Computed values

m-HfO2, nearest-neighbor O_{i}–W_{Hf} pair, charge -1, spin 1/2, about C1 symmetry, nucleus: Hf with 7 O at 2.03 to 2.32 Å, 3.4 Å from the atom with the most spin, mean of 2 alike by HSE06 (remark: hardly checked against measurements for such a metal; the isotropic part lacks core polarization) → isotropic hyperfine coupling constant of ¹⁷⁷Hf 10.8 MHz, ¹⁷⁷Hf anisotropic hyperfine parameter b (A∥ = a + 2b) 0.50 MHz